PET-OMAD-S+D3(BJ) (machine-learned potential) run on ZnCd4S4Te (Cm), neutral S vacancy (site 4 of 4), 30-atom cell, μi = μi(pure element) finished: defect formation energy = 2.98 eV
DFT-HSE06 run on Pt3RhBa8 (R-3m), neutral interstitial O atom, 24-atom cell, μi = μi(pure element) (remark: doubtful: it includes the strain energy of another functional's geometry) finished: defect formation energy = -3.47 eV
DFT-HSE06 run on IrPd3 (I4/mmm), neutral Pd-on-Ir antisite, 32-atom cell, Ir-rich (remark: doubtful: it includes the strain energy of another functional's geometry) finished: defect formation energy = -1.12 eV
HSE06+D3(BJ) run on HfZrTaS6 (P312), neutral Ta interstitial, 27-atom cell, from the pure elements (remark: doubtful: it includes the strain energy of another functional's geometry) finished: defect formation energy = -0.78 eV
MACE-MPA-0 (machine-learned potential) run on AuFeSc2 (P4/mmm), neutral Au on the Fe site, 32-atom cell, μi = μi(pure element) finished: defect formation energy = -1.15 eV
DFT-HSE06 run on RuNb5 (P4/mmm), neutral Nb vacancy (site 3 of 3), niobium-rich, 24 atoms/cell (remark: doubtful: it includes the strain energy of another functional's geometry) finished: defect formation energy = 3.51 eV
DFT-HSE06 run on Ca4PdAu2Ag (R-3m), neutral Pd vacancy, 32-atom cell, from the pure elements (remark: doubtful: it includes the strain energy of another functional's geometry) finished: defect formation energy = 1.48 eV
DFT-HSE06 run on CsI2Br (Pnma), neutral Br interstitial, 32-atom cell, from the pure elements (remark: doubtful: it includes the strain energy of another functional's geometry) finished: defect formation energy = 0.68 eV
PBEsol+D3(BJ) run on Ga4CaSr (F-43m), neutral Ca vacancy, 48-atom cell, μi = μi(pure element) (remark: doubtful: it includes the strain energy of another functional's geometry) finished: defect formation energy = 2.18 eV
BEEF-vdW run on Mo7Ta (P4/mmm), neutral Mo vacancy (site 1 of 4), tantalum-rich, 32 atoms/cell (remark: doubtful: it includes the strain energy of another functional's geometry) finished: defect formation energy = 3.70 eV
DFT-r2SCAN run on Co2NiTe4 (I4_1/amd), neutral Co on the Ni site, 28-atom cell, μi = μi(pure element) finished: defect formation energy = 0.87 eV
r2SCAN+rVV10 run on Ni3Cu3S8 (R-3m), neutral Ni interstitial, 28-atom cell, from the pure elements finished: defect formation energy = 0.00 eV
rev-vdW-DF2 run on ZnPd2LaMg (I-4m2), neutral Zn on the Pd site, 25-atom cell, μi = μi(pure element) (remark: doubtful: it includes the strain energy of another functional's geometry) finished: defect formation energy = 0.96 eV
DFT-PBEsol run on Ca2InBi5 (I4/mmm), neutral In interstitial, 32-atom cell, from the pure elements finished: defect formation energy = 1.57 eV
DFT-PBEsol run on Sr2Ir2InSi (P4mm), neutral Sr vacancy (9-fold site), 24-atom cell, from the pure elements finished: defect formation energy = 1.70 eV
HSE06+D3(BJ) run on Pt3SnS3Se5 (Pm), neutral Sn on the Pt site (next to 3 S and 3 Se), 24-atom cell, μi = μi(pure element) (remark: doubtful: it includes the strain energy of another functional's geometry) finished: defect formation energy = -0.26 eV